First-principles data

At the r2SCAN+rVV10 level, monoclinic GeS3Sc6(20-1) surface (No. 11) shows a surface energy of 1.14 J/m².